Simulation summary

CoPt5, (110) film, about 8 Å thick ({100} on the underlying cubic axes) by DFT (r2SCAN) -> magnetic moment 0.55 μB per atom
tetragonal molybdenum(IV) oxide (101), film thickness 7.8 Å by hybrid DFT (HSE06) (remark: doubtful) -> magnetic moment 0.22 μB per atom
MgInVCl₆ (112̄0) [P312], film thickness 9.5 Å by DFT-PBEsol -> magnetic moment 0.22 μB per atom
VMnCoSi (110) [F4̄3m], film thickness 7.9 Å by vdW-DF -> magnetic moment 0.04 μB per atom
Co₆BSnPb [F4̄3m] by r2SCAN+SOC -> magnetic moment 1.01 μB per atom
CrRu [Pm-3m] by r2SCAN-L -> magnetic moment 1.03 μB per atom
UGeTe (100) [I4/mmm], film thickness 4.1 Å by DFT (r2SCAN) -> magnetic moment 0.75 μB per atom
copper(II) tetracyanidoborate [C2/m] by HSEsol -> magnetic moment 0.05 μB per atom
FePt₄ [I4/m] by LDA+SOC -> magnetic moment 0.72 μB per atom
FeIr₅ (010) [Cm], film thickness 8.1 Å by DFT (LDA) -> magnetic moment 0.47 μB per atom
Ru₃Pt₂Ni (010) [Cm], film thickness 6.8 Å by DFT (r2SCAN) -> magnetic moment 0.51 μB per atom
Y₃Fe₂B₂N₃ [I4/mmm] by optB86b-vdW+SOC -> magnetic moment 0.23 μB per atom
HfVS₂Se₂ [Cm], 2D sheet, 1L by HSEsol -> magnetic moment 0.19 μB per atom
TiHg, (101) film, about 14 Å thick by hybrid DFT (HSE06) -> magnetic moment 0.64 μB per atom
La₃GeN, film with its surfaces parallel to the (100) planes, thickness ≈ 10 Å, indices referred to the ordered cell, Gd substituted for the outermost La by hybrid DFT (HSE06) -> magnetic moment 1.05 μB per atom
La₆AlCrO₂ [Fm3̄m] by MS0 -> magnetic moment 0.38 μB per atom